DFT results

Compound, System, Method, Remark, Al–Se bond length at 6-coordinated Al [Å], Al–Te bond length at 6-coordinated Al [Å], In–Se bond length at 4-coordinated In [Å], In–Te bond length at 4-coordinated In [Å]
"AlInSe2Te in a single α-In2Se3-type layer with bottom-up stacking Se, Al, Te, In, Se", "the polar form is the one with its fourfold metal below, in the reversed form with its fourfold metal above, on the polar form's lattice", r2SCAN+rVV10, not checked against measurements, 2.57, 2.86, 2.63, 2.72